1. CdLu2S4 (Fd-3m, no. 227): full matrix elements in PBEsol, on HSE06's bands electron mobility from full matrix elements 160 cm²/(V s)
2. ordered Cu3Ta0.5Nb0.5S4 (P-4m2, no. 115), temperature: 300, mass of: Ta, mass: 92.9: Boltzmann equation in r²SCAN, with Ta's mass set to 92.9 share of the lattice thermal conductivity that is tunnelling between modes at 300 K by the Boltzmann equation in r2SCAN, with one element's mass changed 3.13 %, share of the heat-carrying phonons' scattering that is by four-phonon collisions at 300 K by the Boltzmann equation in r2SCAN, with one element's mass changed 9.4 %, free path beyond which half of the heat is carried at 300 K by the Boltzmann equation in r2SCAN, with one element's mass changed 44.9 nm, lattice thermal conductivity along a at 300 K by the Boltzmann equation in r2SCAN, with one element's mass changed 4.27 W/(m K), lattice thermal conductivity along b at 300 K by the Boltzmann equation in r2SCAN, with one element's mass changed 4.27 W/(m K), lattice thermal conductivity along c at 300 K by the Boltzmann equation in r2SCAN, with one element's mass changed 4.14 W/(m K)